{"compound": "antipolar o-ZrO2 (001) film (Pbca, freestanding, 6 cation layers thick)", "system": "indexed on a 10.1 × 5.3 × 5.1 Å cell, at -3% biaxial strain, bare", "method": "LDA on r2SCAN+rVV10 geometries", "remark": "not checked against measurements", "surface energy (mean of both faces, relative to the equally strained crystal) [J/m²]": 1.9, "energy relative to the bulk monoclinic (P21/c) phase without strain [meV per cation]": 569.2, "energy of the equally strained crystal that it was cut from relative to the bulk monoclinic (P21/c) phase without strain [meV per cation]": 63.8, "magnitude of the difference between its faces' vacuum levels [eV]": 0.00}
{"compound": "free-standing (001) slab of monoclinic (P21/c) Hf0.5Zr0.5O2 with 8 cation layers", "system": "Hf and Zr in alternate planes, bare", "method": "PBEsol on r2SCAN+rVV10 geometries", "remark": "not checked against measurements", "surface energy (mean of both faces) [J/m²]": 1.6, "energy relative to the bulk monoclinic (P21/c) phase [meV per cation]": 336.9, "energy of the crystal that it was cut from relative to the bulk monoclinic (P21/c) phase [meV per cation]": 0.1, "magnitude of the difference between its faces' vacuum levels [eV]": 0.16}
{"compound": "substrate-free HfO2 film with a thickness of 8 cation layers, cut parallel to the (011) plane of the polar Pca21 crystal", "system": "polar axis c, at +3% biaxial strain, with 1 × (OH⁻ added on the positive face and H⁺ added on the negative face) per 39 Å² cell", "method": "r2SCAN+rVV10", "remark": "not checked against measurements", "surface energy (mean of both faces, relative to the equally strained crystal and free H2O at 0 K) [J/m²]": 1.5, "energy relative to the bulk monoclinic (P21/c) phase without strain and free H2O at 0 K [meV per cation]": 571.0, "energy of the equally strained crystal that it was cut from relative to the bulk monoclinic (P21/c) phase without strain [meV per cation]": 113.9}